First-principles data

mBEEF gives CaSiTeO6 (P-6c2) an E_form of -2.40 eV per atom. r2SCAN+rVV10 gives VInSbF6 (P3) (remark: without LO-TO splitting) a highest optical phonon frequency at Γ of 459 cm-1. PET-MAD-S 1.6 (machine-learned potential) gives Mg2STe (R3m) (+4.5% biaxial strain in the (0001) plane) a mean atomic volume of 29.4 Å³/atom. r²SCAN gives Pt2CuIn intermetallic (I4/mmm) a bulk resistivity at room temperature of 3.6 μΩ-cm. GGA-PBEsol predicts that cubic CaZrF6 (Fm-3m) (biaxial ε∥ = +0.8%, (001) plane) has a strain energy of 1.221 meV atom⁻¹ and a mean biaxial stress (tension positive) of 1.235 GPa. AM05 gives SrAs2SeS3 (P1) (remark: doubtful: it includes the strain energy of another functional's geometry) a mixing energy relative to SrAs2S4 and SrAs2Se4 in the P1 structure of -3.476 meV atom⁻¹. SCAN+rVV10 predicts that Ca2SbI (R-3m) has an E_form of -1.49 eV per atom. DSH+SOC predicts that CTGS (Ca3Ga3Si2TaO14) has a calculated direct gap Eg,dir of 7.833 eV.